First-principles data

Within HSE, the (010) surface of AlCu<sub>2</sub>Pt (space group C2/m, no. 12) (thickness t = 5.5 Å) is found to have a D(E) averaged from about 0.2 eV below to about 0.2 eV above E<sub>F</sub> of 0.352 states/eV per atom.

The (010) surface of Ti<sub>5</sub>C<sub>4</sub>O (space group Immm, no. 71) (thickness t = 8.5 Å) was studied in HSE, where its D(E) averaged from about 0.2 eV below to about 0.2 eV above E<sub>F</sub> equals 0.145 states/eV per atom.